{"compound": "an adlayer of iPr-dad on Al-terminated NiAl(100)", "system": "1.49 nm² cell, iPr-dad: 1,4-diisopropyl-1,4-diazabutadiene", "method": "optB88-vdW//rev-vdW-DF2", "remark": "not checked against measurements; a forced packing, past saturation", "coverage-averaged adsorption energy at 2.7/nm², per adsorbate, negative when stable [eV]": -2.72}
{"compound": "AlH(CH3)2 adsorbed on (110)-oriented, Al/Co-terminated CoAl after predeposition of 14.3 Al atoms per nm²", "system": "slab cell with a surface area of 0.91 nm²", "method": "rev-vdW-DF2", "remark": "this method missed its lab check on clean surfaces; it may split as it lands; an adsorbed state may be short-lived", "E_ads − E_ads(clean surface), positive if weaker [eV]": 0.82}
{"compound": "amorphous indium-gallium oxide (2:1 In:Ga)", "system": "In atom (neighbours O at 2.13, 2.13, 2.16, 2.16, 2.29 and 2.43 Å; nearest metal Ga at 3.02 Å; 3.85 Å from the defect) at an O vacancy (charge +1; the missing O was bonded to 2 In and 1 Ga; nearest metals In at 2.0 Å, Ga at 2.0 Å, In at 2.0 Å, In at 3.5 Å and In at 3.9 Å)", "method": "HSE06 on r2SCAN geometries", "remark": "not checked against measurements; a learned potential made the glass; the structure isn't a minimum in HSE06; it may ionize in a larger cell; this method's Ga and In couplings were 30 to 70% too small in two measured radicals; the isotropic part lacks core polarization; this form is never the stable one in HSE06", "¹¹⁵In isotropic hyperfine coupling constant [MHz]": 115, "A_min(¹¹⁵In) (hyperfine principal value of smallest magnitude) [MHz]": 114, "A_mid(¹¹⁵In) (hyperfine principal value of intermediate magnitude) [MHz]": 115, "¹¹⁵In hyperfine interaction along the principal axis of strongest coupling [MHz]": 116}
{"compound": "the aqueous cleavage of the Si-N bond of Si(SiH3)3-NHSiH3 (a cluster model of silicon-rich nitride) by acid hydrolysis with H3O⁺", "system": "3 further explicit waters, etchant at 1 mol/L, associative path", "method": "ωB97M-V/SMD//B3LYP-D4", "remark": "this method missed its lab check; the change with temperature is unreliable; rough, as its top isn't a saddle; ωB97M-V's Si-N barriers are far below those from measured etch rates", "ΔG‡ at 80 °C (maximum rise in G from the reactants or any prior minimum) [kJ mol⁻¹]": 48.6, "base-10 logarithm of the per-bond Eyring rate in s⁻¹ at 80 °C and an etchant concentration of 1 mol L⁻¹": 5.7, "ΔG‡ at 160 °C (maximum rise in G from the reactants or any prior minimum) [kJ mol⁻¹]": 61.2, "base-10 logarithm of the per-bond Eyring rate in s⁻¹ at 160 °C and an etchant concentration of 1 mol L⁻¹": 5.6}
{"compound": "gaseous ZrOI", "system": "name: iodooxozirconium", "method": "binary-encounter-Bethe (BEB) theory on G0W0 levels//ωB97X-D3(BJ)", "remark": "not checked against measurements", "total electron impact ionisation cross-section at 50 eV [Å²]": 12.8, "total electron impact ionisation cross-section at 70 eV [Å²]": 12.8, "total electron impact ionisation cross-section at 100 eV [Å²]": 12.0, "total electron impact ionisation cross-section at 200 eV [Å²]": 9.13, "total electron impact ionisation cross-section at 500 eV [Å²]": 5.22, "total electron impact ionisation cross-section at 1000 eV [Å²]": 3.13}
{"compound": "bare InAs(110)", "system": "band of the symmetric C-H stretch of CH3 bonded to Si (3 modes per cell) at the reacting site after the step SiMe3(NMe2) → SiMe3* + NMe2*, 1.6 nm² cell", "method": "rev-vdW-DF2", "remark": "not checked against measurements; the product may have lower forms", "out-of-plane IR intensity per cell [km/mol]": 4.1}
{"compound": "the gas-phase dissociation BMe2(hfac) → BMe(hfac) + CH3", "system": "hfac: hexafluoroacetylacetonato", "method": "PBE0-D3(BJ)//ωB97X-D3(BJ)", "remark": "not checked against measurements", "0 K bond dissociation energy [eV]": 1.57}
{"compound": "water-induced B-N bond scission in the B(OH)2-NHBH2 model cluster for boron nitride, aqueous phase", "system": "associative pathway in pure water, 3 extra explicit H2O", "method": "DLPNO-CCSD(T)/CBS//B3LYP-D4 plus ωB97M-V/SMD solvation", "remark": "this method missed its lab check; in ωB97M-V/SMD it lies below a neighboring minimum, so is no barrier from that side", "Gibbs energy ΔG of the B–N bond-breaking transition state TS3 at 25 °C referenced to infinitely separated reactants [kJ mol⁻¹]": 65.2}